Al6Co4NbTa [I4/mmm, No. 139] by GGA-PBEsol → lowest optical phonon at the zone centre (negative if imaginary) 120.9 cm⁻¹
AlRbS2 [Ama2, No. 40] by GGA-PBEsol → mean electron mass 0.37 electron masses
C2CsCu [P4_2/mmc, No. 131], +0.75% uniaxial strain along [110] by GGA-PBEsol → calculated smallest direct gap 1.573 eV
As2AuIn3Te2 [P-4m2, No. 115], at 2 GPa by HSE → calculated band gap 0.00 eV
ClI2KSn [P2_1/m, No. 11] by rVV10 → bulk modulus 16 GPa
Ag2Cd2K2SSe3 [P1, No. 1] by GGA-PBEsol → energy of formation -0.62 eV per atom
As4Ga2Sr3 [C2/c, No. 15] by r²SCAN → volume 27.1 Å³ per atom
Al2Ru [P4/mmm, No. 123] by HSE → density of states within about 0.2 eV of the Fermi level 0.139 states/eV per atom
AgHfPd2 [I4/mmm, No. 139] by HISS → density of states within about 0.2 eV of the Fermi level 0.300 states/eV per atom, mean Fermi velocity 6.834 10⁵ m/s
body-centered cubic elemental barium, -3% biaxial strain in the (001) plane by HSE → density of states within about 0.2 eV of the Fermi level 1.108 states/eV per atom, mean Fermi velocity 3.981 10⁵ m/s, energy relative to the unstrained cell 3.218 meV/atom, mean in-plane stress, positive in tension -0.249 GPa
GaZn2Zr [Fm-3m, No. 225] by HSE → lowest optical phonon at the zone centre (negative if imaginary) 119.1 cm⁻¹
Sc2SnSe5 [P-1] by PET-OMAD-S+D3(BJ) (machine-learned potential) → volume 23.9 Å³ per atom
AlCa3Cd2 [P4/mmm, No. 123] by PET-MAD-S 1.6 (machine-learned potential) (remark: without LO-TO splitting) → top optical phonon 212 cm⁻¹
CuLaPtY [Amm2, No. 38] by PET-MAD-S 1.6 (machine-learned potential) → bulk modulus 65 GPa
MgMnPt2 [Pmmm, No. 47], at 4.5 GPa by r²SCAN → longest distance from Pt to its first shell of neighbours 2.911 Å, change in volume -2.689 %
Au2CuMo [P4mm, No. 99] by GGA-PBEsol → energy of formation 0.12 eV per atom